Computed values

Within DFT-LDA, PbSnCs2Cl3Br3 [Pm, #6] is found to have an average electron effective mass of 0.21 m0.
Within optB86b-vdW, GaInSSe [R3m, #160] is found to have an average electron effective mass of 0.12 m0.